Ag3 Ge1 S4 [Pmn2_1, orthorhombic] by MS2 → calculated bandgap energy 0.00 eV
Br2 Fe1 I2 Li1 [C2, monoclinic], (001) plane strained biaxially by -1.5% by DFT-r2SCAN → calculated bandgap energy 1.46 eV
ordered Mg0.5Zn0.5MoO4 [P2, monoclinic] by HSE06@PBE → calculated bandgap energy 4.22 eV
cobalt(III) selenide [R-3, rhombohedral] by DFT-r2SCAN → calculated bandgap energy 0.00 eV
Mo1 Si1 [P2_13, cubic] by PBEsol+SOC → calculated bandgap energy 0.00 eV
ordered Co2VSi1.5Ge0.5 [Amm2, orthorhombic] by DFT (LDA) → calculated bandgap energy 0.00 eV
C3 Nb1 Ti2 W1 [Cm, monoclinic], (001) plane strained biaxially by +2.4% by DFT (LDA) → calculated bandgap energy 0.00 eV
Al2 Cu4 Ni1 [I4mm, tetragonal] by DFT-HSE06 → calculated bandgap energy 0.00 eV